Task: estimate the r2SCAN+rVV10 result for neutral V_{Ba} in Ba2 S6 U1 (space group P42/nmc) (Ba-rich).
Answer: defect formation energy 5.50 eV

Task: estimate the r2SCAN meta-GGA result for Bi6 Mg1 O16 S2(100) surface (space group C2) (top layer O, then O, from the bulk band edges).
Answer: E_vac − E_CBM 2.45 eV

Task: estimate the r2SCAN meta-GGA result for the (0001) surface of C14 TiCr2 (space group P63/mmc) (ending in half a plane of Cr over Ti).
Answer: work function Φ 3.07 eV

Task: estimate the r2SCAN meta-GGA result for Cu2MgMn3O8 (space group P4332).
Answer: energy above the convex hull 0.0 meV atom⁻¹, cohesive energy of the solid 4.88 eV atom⁻¹ and theoretical density 5.25 g/cm^3

Task: estimate the r2SCAN+rVV10 with HSE06 band edges result for Co on Sc's site in CuScSb2S5 (space group Cmc21) (in the growth that favours it most).
Answer: formation energy (EF = Eg/2) 0.98 eV

Q: What does r2SCAN meta-GGA give for As migration by the interstitial mechanism in Sc2O3 (space group Ia-3) (bixbyite, charge -1)?
A: The three-dimensional migration energy is 1.16 eV.

Q: What does r2SCAN meta-GGA give for Rh1 V1 Zn1(100) surface (space group P4/nmm) (top layer Rh1 V1 Zn1, then Rh1 V1 Zn1)?
A: The isotropic surface stress f (tensile positive) is 3.7 N/m.

Q: What does r2SCAN with HSE06 band edges give for V_{N} in Ba1 Mg3 N4 Ti1 (space group Cm) (site 2a at 0.62 0 0.37) (remark: further charges may be stable)?
A: The PL band width W(300 K) for electron capture by the +2 state is 0.45 eV.

Q: What does r2SCAN with HSE06 band edges give for Cl_{O} in Ba1 Cl1 O2 Sb1 (space group Cmcm)?
A: The (+/0) CTL above the VBM is 2.99 eV, the (+/0) CTL below the CBM is 0.99 eV, the (0/-) CTL above the VBM is 3.10 eV and the (0/-) CTL below the CBM is 0.88 eV.

Q: What does HSE06 hybrid DFT give for Sb on Se's site in GaSe (space group C2/m) (site 4i at 0.34 0 0.32)?
A: The (+/0) CTL above the VBM is 0.10 eV, the (+/0) CTL below the CBM is 2.05 eV, the (0/-) CTL above the VBM is 0.56 eV and the (0/-) CTL below the CBM is 1.60 eV.

Task: estimate the r2SCAN with HSE06 band edges result for V_{Mo} in B4 Mo1 Y1 (space group Pbam) (remark: further charges may be stable).
Answer: number of unpaired electrons (q = -1) 1

Task: estimate the HSE06 hybrid DFT result for In2 S3(010) surface (space group Cc) (top layer InS2, then InS, from the bulk band edges).
Answer: E_vac − E_CBM 4.27 eV